Simulation summary

According to SG4, Pt substituting for S (site 1 of 3) in TiS3 [P21/m] (1 in 24) (remark: doubtful: it includes the strain energy of another functional's geometry) has a substitutional energy of 1.06 eV.
According to DFT (r2SCAN), the Sn_Co defect in tetragonal Ta₂Co intermetallic [I4/mcm, tetragonal] (1 in 8) has a substitutional energy of 1.42 eV.
According to r²SCAN+rVV10+SOC, Ge substituting for Sb in LaAgSb [P63/mmc] (1 in 12) (remark: doubtful) has a substitutional energy of 0.89 eV.
At the DFT-PBEsol level, Pb substituting for In in ScInMnSe3 [Cmcm] (1 in 6) (remark: not the ground state) shows a substitutional energy of 0.07 eV.
At the DFT-PBEsol level, the S_Se defect (site 2 of 6) in monoclinic magnesium cadmium selenide (MgCd₂Se₃) [Cm, monoclinic] (1 in 12) (remark: doubtful: it relaxed to a cell whose proportions differ from the given one's by over 8%) shows a substitutional energy of -0.19 eV.
According to SOGGA11, the Au_Pd defect (site 5 of 7) in orthorhombic Pd₁₃Ag₃ intermetallic [Amm2, orthorhombic] (1 in 26) (remark: doubtful: it includes the strain energy of another functional's geometry) has a substitutional energy of -0.24 eV.
At the hybrid DFT (HSE06) level, Br substituting for Te (site 2 of 5) in Pb5Cd2Se2Te5 [Cm] (1 in 15) (remark: doubtful: it includes the strain energy of another functional's geometry) shows a substitutional energy of -0.26 eV.
According to r²SCAN+rVV10, Bi substituting for Se (next to 3 Cd and 1 Zn) in Cd3Zn5S5Se3 [Pm] (1 in 6) has a substitutional energy of 2.89 eV.
According to optB88-vdW, the In_Ti defect in delta′-dititanium nitride (1 in 20) (remark: doubtful: it includes the strain energy of another functional's geometry) has a substitutional energy of 3.64 eV.
According to optPBE-vdW, the Ga_Si defect (site 4 of 4) in rhombohedral WSi₄C₅ [R3m, rhombohedral] (1 in 16) (remark: doubtful: it includes the strain energy of another functional's geometry) has a substitutional energy of 1.69 eV.
According to DFT (r2SCAN), the Mg_Ca defect in cubic BaSrCaFeO₆ [F-43m, cubic] (1 in 4) has a substitutional energy of 0.75 eV.
According to hybrid DFT (HSE06), the Pb_In defect (site 1 of 3) in trigonal In₃Ga₃As₂Sb₄ [P3m1, trigonal] (1 in 9) (remark: doubtful: it includes the strain energy of another functional's geometry) has a substitutional energy of 1.16 eV.
According to DFT (r2SCAN), the Sb_Ge defect in monoclinic Ba₂GeAs₂ [P2₁/c, monoclinic] (1 in 8) has a substitutional energy of 0.55 eV.
According to optB88-vdW, the Zn_Al defect (site 1 of 2) in monoclinic Ti₃TaAl₄ intermetallic [C2/m, monoclinic] (1 in 16) (remark: doubtful: it includes the strain energy of another functional's geometry) has a substitutional energy of 0.50 eV.
At the DFT (r2SCAN) level, the S_O defect (next to 1 Ti and 3 Zn) in tetragonal dizinc titanate (1 in 16) shows a substitutional energy of 2.92 eV.
According to DFT-PBEsol, the S_C defect in orthorhombic vanadium molybdenum carbide (VMoC) [Pca2₁, orthorhombic] (1 in 8) has a substitutional energy of 1.07 eV.